[LDA] hexagonal Mo3WN4 (P-6m2), uniaxial [1-100] strain of +2%: calculated band gap = 0.0 eV
[PBEsol] monoclinic Ga4SrBaTe8 (C2), uniaxial [001] strain of +0.75% (remark: doubtful: the gap is so narrow that the bands may be crossed or inverted): calculated smallest direct gap = 0.538 eV
[PBE] rhombohedral RhMgP2 (R3m): density of states within about 0.2 eV of the Fermi level = 0.536 states/eV per atom, mean Fermi velocity = 4.845 10⁵ m/s
[PBE] trigonal AlGaInP3 (P3m1): hole mass (harmonic mean over directions) = 0.239 m_e, shear modulus (Hill average) = 41.20 GPa, Young's modulus (Hill average) = 103.7 GPa, elastic constant C11 = 132.8 GPa, elastic constant C12 = 43.58 GPa
[PBEsol] tetragonal Bi2GaTl (P4/mmm), uniaxial [100] strain of +0.8%: volume = 28 Å³ per atom
[PBE+D3(BJ)] trigonal SiSSe (P3m1): volume = 19 Å³ per atom
[LDA] monoclinic FeCrCl4 (Cm), +2.4% biaxial (001) strain at constant perpendicular cell length: density of states within about 0.2 eV of the Fermi level = 0.768 states/eV per atom, spin polarisation near the Fermi level = -23.02 %, largest spin moment on one atom = 3.716 μB, energy relative to the unstrained cell = 7.607 meV/atom, mean in-plane stress, positive in tension = 2.443 GPa
[r2SCAN+rVV10] monoclinic mercurous sulphate (Hg2SO4) (P2/c): electron effective mass = 0.38 electron masses
[PBEsol] tetragonal Sn2Na (I4/mmm): density of states within about 0.2 eV of the Fermi level = 0.471 states/eV per atom
[MACE-MPA-0 (machine-learned potential)] trigonal In3PAs2 (P3m1): lowest optical phonon at the zone centre (negative if imaginary) = 41.45 cm⁻¹
[PBE] trigonal Ga2InSbAs2 (P3m1) (remark: doubtful): density of states within about 0.2 eV of the Fermi level = 0.026 states/eV per atom
[PET-OMat-S (machine-learned potential)] monoclinic Ru2GeSi (P21): formation energy = -0.4 eV per atom
[PBE] rhombohedral Ru3Mo2 (R-3m), (10-10) in-plane biaxial strain of +2%: strain normal to the (10-10) plane = -1.836 %
[MACE-MPA-0 (machine-learned potential)] V2TaNbO8 (C2/m) (remark: without LO-TO splitting): highest zone-center phonon = 755 cm⁻¹
[PBE] zinc-blende tungsten carbide (remark: without LO-TO splitting): highest zone-center phonon = 596 cm⁻¹
[rev-vdW-DF2] hexagonal ReTiS4 (P-6m2), at 1.5 GPa: lattice constant a = 3.261 Å, lattice constant c = 11.53 Å, density = 5.666 g/cm³, mean distance to the nearest neighbour = 2.408 Å, mean distance from the S site to its 3 nearest neighbours = 2.408 Å